Computed values

Compound  System  Functional  Remark  Result
Sb(01-12)/ML SnS2 contact  -  r2SCAN+rVV10 with HSE06 band edges  this method failed a lab check: a barrier's change between two contacts, against spectra  ΦBn 0.227 eV; ΦBp 2.236 eV
Rh(001) on TiO2(110) (brookite structure)  -  r2SCAN+rVV10  this method failed a lab check: a work of adhesion's change between two substrates  ideal work of separation 1.65 J/m^2; work of adhesion (limited to the metal's work of cohesion) 1.65 J/m^2; Young contact angle θY 118 degrees
Cu alloyed with F (T = 450 K)  -  r²SCAN  -  GB segregation free energy -0.987 eV; grain boundary segregation energy for the lowest-energy site -1.227 eV; solute relaxation volume 0.606 Å³
MAX-phase Ti2AlN(0001) on a tetragonal Bi2O2Se(103) substrate  -  r2SCAN+rVV10  this method failed a lab check: work of separation  ideal work of separation 3.89 J/m^2
WIr3 on InGaAs2(110)  -  r²SCAN  -  interface energy E_int 1.22 J/m^2
crystalline Nb3MoN4 in contact with a-HfO2, with 2 O/nm² at the interface  -  r2SCAN with HSE06 band edges  a learned potential made the glass; doubtful  ΦBp 3.609 eV
ZnSe(001)/Er3Si5 interface  -  r²SCAN  -  interface energy E_int -0.72 J/m^2
As_Si at the C54-TiSi2(010)/Si(001) interface  1.35·10¹⁴ at./cm²  r²SCAN  the contact is strongly strained; an idealized interface; this method failed its lab check  segregation-profile energy at the Si site in the bulk-like region of C54-TiSi2, zero at the main interface site 0.23 eV
amorphous Ti0.8Hf0.2O1.22N0.52 on GaN  -  r2SCAN with hybrid band edges  a learned potential made the glass; this method failed a lab check: barrier for electrons  conduction band discontinuity (Ti0.8Hf0.2O1.22N0.52 relative to GaN) 0.192 eV
Cl as an interstitial at the interface of Ti5Si3(0001) on Si0.5Ge0.5(111)  1.88×10¹⁴ per cm²  r²SCAN  the contact is strongly strained; a lone dopant may differ; an idealized interface; this method failed its lab check  ΔE (main interface site → interstitial site in bulk Si0.5Ge0.5) 2.27 eV; energy of an interstitial at the interface relative to the main interface site 0.00 eV; ΔE (main interface site → interstitial site in bulk Ti5Si3) -1.90 eV
cubic Ir(111)/trirutile MgTa2O6(101) interface  -  r2SCAN+rVV10 with HSE06 band edges  this method failed a lab check: a barrier's change between two metals on one substrate  ΦBn 1.06 eV; ΦBp 3.38 eV
CsCl-type HoHg(111) on an antifluorite Li2O(111) substrate  -  r2SCAN+rVV10  -  shortest nearest-neighbor distance across the interface 2.18 angstrom; interfacial dipole 2.42 eV
cubic InAs(110) with a tetragonal CuAlS2(110) overlayer  -  r2SCAN+rVV10 with HSE06 band edges  -  barrier height for holes going from CuAlS2 to InAs -0.60 eV; barrier height for electrons going from InAs to CuAlS2 2.25 eV
R-3c Ga2O3(0001) on R-3m Bi2GeTe4(0001)  -  r2SCAN+rVV10  -  ideal work of separation 0.40 J/m^2; shortest nearest-neighbor distance across the interface 2.77 angstrom; interfacial dipole 0.63 eV
I4/mcm Ir3Si(001) on P63/mmc BN(0001)  -  r2SCAN+rVV10  this method failed a lab check: work of separation  ideal work of separation 0.61 J/m^2
monoclinic HfTe3(001) on an orthorhombic SrGd2O4(001) substrate  -  r2SCAN+rVV10  -  shortest nearest-neighbor distance across the interface 2.09 angstrom; interfacial dipole 1.40 eV
rhombohedral InSe(0001) with a rhombohedral RbLuO2(0001) overlayer  -  r2SCAN+rVV10 with HSE06 band edges  -  barrier height for holes going from RbLuO2 to InSe 0.68 eV; barrier height for electrons going from InSe to RbLuO2 4.72 eV
crystalline MoNbN2 in contact with a-ZrO2  -  r²SCAN  a learned potential made the glass  electrode work function (WF) after interface cleavage 3.170 eV; unrelaxed work of separation 2.185 J/m^2
Nb3Ir in contact with a-HfO2  -  r2SCAN with HSE06 band edges  a learned potential made the glass; doubtful  ΦBp 4.086 eV
GaAs(001)/LaZn5 interface  -  r2SCAN with HSE06 band edges  this method failed its lab check  ΦBn 0.27 eV; ΦBp 0.96 eV
trigonal SrMg2As2(0001) with a monoclinic Cu2SiS3(010) overlayer  -  r2SCAN+rVV10 with HSE06 band edges  -  barrier height for holes going from Cu2SiS3 to SrMg2As2 0.09 eV; barrier height for electrons going from SrMg2As2 to Cu2SiS3 0.73 eV
Y substituting for W at the WSi2(110)/Si(111) interface  1.95·10¹⁴ at./cm²  r²SCAN  the contact is strongly strained; a lone dopant may differ; an idealized interface; this method failed its lab check  interstitial energy in the silicon interior with respect to the main interface site 2.32 eV; E_rel (W site, WSi2 atomic layer 2, main interface site = 0) 0.00 eV; energy for W-site substitution in the WSi2 interior with respect to the main interfacial site 2.24 eV
S substituting for C at the TiC(111)/4H-SiC(0001) interface  3.05·10¹⁴ at./cm²  r²SCAN  the cell has a built-in field; a lone dopant may differ; an idealized interface; this method failed its lab check on Si and Ge  electron Schottky barrier height 0.97 eV; valence-band Schottky barrier 1.63 eV
ZnSe(110)/HfGa3 interface  -  r2SCAN with HSE06 band edges  this method failed its lab check  ΦBn 0.90 eV; ΦBp 1.39 eV